Simulation summary

| Compound | Space group | System | Method | Remark | Effective mass of electrons [m_e] |
|---|---|---|---|---|---|
| monoclinic HfZrTiSiO8 | P2, #3 | -1% biaxial strain parallel to (100) | r2SCAN | doubtful | 1.13 |
| trigonal ordered Mg0.125Zn0.875S | P3m1, #156 | +3% biaxial strain parallel to (0001) | PBE | - | 0.17 |
| W4SeS7 | Cm | -3% biaxial strain in the (100) plane, other dimensions held | optB88-vdW | doubtful | 0.45 |
| monoclinic ordered Mg0.375Cd0.125Zn0.5O | Pm, #6 | - | r2SCAN | - | 0.27 |